{"compound": "Sb2S3", "space_group": "C2/m, monoclinic", "method": "r2SCAN+SOC", "remark": "The undoped crystal's own electrons and holes change the coefficient by 10 μV/K or more up to 10¹⁸ per cm³ at 900 K, and the second set's often at heavier doping and lower temperature too. Those values hang on the gap, and on giving electrons and holes the same relaxation time. r2SCAN usually makes a gap too narrow. HSE06 gives these bands a gap of 1.69 eV", "thermoelectric power of the undoped crystal at 900 K with density-of-states scattering [uV/K]": -666}
{"compound": "AgBSe2", "space_group": "C2/c", "method": "HSE06+SOC", "thermoelectric power of the undoped crystal at 900 K with density-of-states scattering [uV/K]": 357}
{"compound": "W3MoTe6Se2", "space_group": "P3m1", "method": "r2SCAN+SOC", "remark": "The undoped crystal's own electrons and holes change the coefficient by 10 μV/K or more up to 10¹⁹ per cm³ at 300 K, up to 10¹⁹ at 600 K and up to 10²⁰ at 900 K, and the second set's often at heavier doping and lower temperature too. Those values, of which some even have their sign reversed, hang on the gap, and on giving electrons and holes the same relaxation time. r2SCAN usually makes a gap too narrow. HSE06 gives these bands a gap of 0.30 eV", "thermoelectric power of the undoped crystal at 300 K with density-of-states scattering [uV/K]": -102, "thermoelectric power of the undoped crystal at 600 K with density-of-states scattering [uV/K]": -95, "thermoelectric power of the undoped crystal at 900 K with density-of-states scattering [uV/K]": -102}
{"compound": "ZrCoP", "space_group": "Pnma, orthorhombic", "method": "r2SCAN+SOC", "remark": "The undoped crystal's own electrons and holes change the coefficient by 10 μV/K or more up to 10²¹ per cm³ at 300 K, up to 10²¹ at 600 K and up to 10²¹ at 900 K, and the second set's often at heavier doping and lower temperature too. Those values, of which some even have their sign reversed, hang on the overlap, and on giving electrons and holes the same relaxation time. r2SCAN can close a real gap. HSE06 gives these bands no gap", "thermoelectric power of the undoped crystal at 300 K with density-of-states scattering [uV/K]": -37, "thermoelectric power of the undoped crystal at 600 K with density-of-states scattering [uV/K]": -44, "thermoelectric power of the undoped crystal at 900 K with density-of-states scattering [uV/K]": -35}
{"compound": "ullmannite-type IrSbSe", "space_group": "P213, cubic", "method": "r2SCAN+SOC", "thermoelectric power of the undoped crystal at 900 K with density-of-states scattering [uV/K]": 527}
{"compound": "PbSnTe2", "space_group": "R-3m, rhombohedral", "method": "r2SCAN+SOC", "remark": "The undoped crystal's own electrons and holes change the coefficient by 10 μV/K or more up to 10¹⁸ per cm³ at 300 K, up to 10¹⁹ at 600 K and up to 10²⁰ at 900 K, and the second set's often at heavier doping and lower temperature too. Those values hang on the gap, and on giving electrons and holes the same relaxation time. r2SCAN usually makes a gap too narrow. HSE06 gives these bands a gap of 0.06 eV", "thermoelectric power of the undoped crystal at 300 K with density-of-states scattering [uV/K]": 10, "thermoelectric power of the undoped crystal at 600 K with density-of-states scattering [uV/K]": -2, "thermoelectric power of the undoped crystal at 900 K with density-of-states scattering [uV/K]": -6}
{"compound": "SrAlGeF", "space_group": "P4/nmm, tetragonal", "method": "r2SCAN+SOC", "remark": "The undoped crystal's own electrons and holes change the coefficient by 10 μV/K or more up to 10²⁰ per cm³ at 300 K, up to 10²⁰ at 600 K and up to 10²¹ at 900 K, and the second set's often at heavier doping and lower temperature too. Those values hang on the overlap, and on giving electrons and holes the same relaxation time. r2SCAN can close a real gap. HSE06 gives these bands no gap", "thermoelectric power of the undoped crystal at 300 K with density-of-states scattering [uV/K]": -88, "thermoelectric power of the undoped crystal at 600 K with density-of-states scattering [uV/K]": -53, "thermoelectric power of the undoped crystal at 900 K with density-of-states scattering [uV/K]": -37}
{"compound": "CaRh2Ge2", "space_group": "I4/mmm, tetragonal", "method": "r2SCAN+SOC", "remark": "The undoped crystal's own electrons and holes change the coefficient by 10 μV/K or more up to 10²¹ per cm³ at 300 K, up to 10²¹ at 600 K and up to 10²¹ at 900 K, and the second set's often at heavier doping and lower temperature too. Those values hang on the overlap, and on giving electrons and holes the same relaxation time. HSE06 gives these bands no gap", "thermoelectric power of the undoped crystal at 300 K with density-of-states scattering [uV/K]": 7, "thermoelectric power of the undoped crystal at 600 K with density-of-states scattering [uV/K]": 10, "thermoelectric power of the undoped crystal at 900 K with density-of-states scattering [uV/K]": 13}
{"compound": "HfZr2Pt4Sb4", "space_group": "I-42m", "method": "HSE06+SOC", "thermoelectric power of the undoped crystal at 600 K with density-of-states scattering [uV/K]": -831, "thermoelectric power of the undoped crystal at 900 K with density-of-states scattering [uV/K]": -544}
{"compound": "Ca5Al2Sb6", "space_group": "Pbam, orthorhombic", "method": "r2SCAN+SOC", "remark": "The undoped crystal's own electrons and holes change the coefficient by 10 μV/K or more up to 10¹⁹ per cm³ at 600 K and up to 10²⁰ at 900 K, and the second set's often at heavier doping and lower temperature too. Those values hang on the gap, and on giving electrons and holes the same relaxation time. r2SCAN usually makes a gap too narrow. HSE06 gives these bands a gap of 0.55 eV", "thermoelectric power of the undoped crystal at 300 K with density-of-states scattering [uV/K]": -159, "thermoelectric power of the undoped crystal at 600 K with density-of-states scattering [uV/K]": -49, "thermoelectric power of the undoped crystal at 900 K with density-of-states scattering [uV/K]": 22}
{"compound": "Ag2CdSiTe3Se", "space_group": "Cm, monoclinic", "method": "r2SCAN+SOC", "remark": "The undoped crystal's own electrons and holes change the coefficient by 10 μV/K or more up to 10¹⁸ per cm³ at 600 K and up to 10¹⁹ at 900 K, and the second set's often at heavier doping and lower temperature too. Those values hang on the gap, and on giving electrons and holes the same relaxation time. r2SCAN usually makes a gap too narrow. HSE06 gives these bands a gap of 1.01 eV", "thermoelectric power of the undoped crystal at 300 K with density-of-states scattering [uV/K]": -969, "thermoelectric power of the undoped crystal at 600 K with density-of-states scattering [uV/K]": -498, "thermoelectric power of the undoped crystal at 900 K with density-of-states scattering [uV/K]": -323}
{"compound": "Ag5(AsO4)F2", "space_group": "Amm2, orthorhombic", "method": "r2SCAN+SOC", "remark": "The undoped crystal's own electrons and holes change the coefficient by 10 μV/K or more up to 10²⁰ per cm³ at 300 K, up to 10²⁰ at 600 K and up to 10²¹ at 900 K, and the second set's often at heavier doping and lower temperature too. Those values, of which some even have their sign reversed, hang on the gap, and on giving electrons and holes the same relaxation time. r2SCAN usually makes a gap too narrow. HSE06 gives these bands a gap of 1.15 eV", "thermoelectric power of the undoped crystal at 300 K with density-of-states scattering [uV/K]": -139, "thermoelectric power of the undoped crystal at 600 K with density-of-states scattering [uV/K]": -110, "thermoelectric power of the undoped crystal at 900 K with density-of-states scattering [uV/K]": -101}